First-principles data

Q: What does DFT-PBE give for the ordered In0.8Al0.2P0.4As0.6 (100) surface (space group C2) (4.7-Å-thick slab) (remark: doubtful: it includes the strain energy of another functional's geometry)?
A: The E_surf is 0.85 J m-2.

Q: What does DFT-PBE give for the (100) surface of ZrTaIr2Si2 (space group Pmn21) (7.8 Å film)?
A: The E_surf is 2.61 J m-2.

Task: estimate the PBE+D3(BJ) result for the Al2 Ga1 P3 (010) surface (space group Imm2) (17.4-Å-thick slab) (remark: doubtful: it includes the strain energy of another functional's geometry).
Answer: E_surf 1.20 J m-2

Task: estimate the DFT-r2SCAN result for the cubic thallium monoiodide (110) surface (5.9-Å-thick slab).
Answer: E_surf 0.12 J m-2

Task: estimate the DFT-PBEsol result for the (100) surface of Sn3Si2CGe4 (space group Imm2) (6.0 Å film).
Answer: E_surf 0.85 J m-2

Q: What does DFT-PBE give for the Co1 Cu2 (100) surface (space group C2/m) (18.4-Å-thick slab) (remark: doubtful: it includes the strain energy of another functional's geometry)?
A: The E_surf is 1.81 J m-2.

Q: What does DFT-PBE give for the (001) facet of plumbous iodide (PbI2) (space group P42/mnm) (4.7-Å-thick slab) (remark: doubtful: it includes the strain energy of another functional's geometry)?
A: The E_surf is 0.07 J m-2.

Q: What does DFT-PBEsol give for the Lu1 O3 Y1 (11-20) surface (space group P3m1) (5.4-Å-thick slab)?
A: The E_surf is 1.67 J m-2.

Q: What does DFT-PBE give for the rutile vanadium(IV) oxide (100) surface (6.9-Å-thick slab)?
A: The E_surf is 0.52 J m-2.

Task: estimate the DFT-PBE result for the ordered Ge0.5Si0.5O2 (100) surface (space group P21) (8.8-Å-thick slab).
Answer: E_surf 0.86 J m-2

Q: What does PET-OMat-S (machine-learned potential) give for the (001) facet of zirconium monogermanide (ZrGe) (space group Fm-3m) (5.4-Å-thick slab)?
A: The E_surf is 0.96 J m-2.

Task: estimate the MACE-MPA-0 (machine-learned potential) result for the Ag1 Co1 (11-20) surface (space group R-3m) (9.5-Å-thick slab).
Answer: E_surf 0.91 J m-2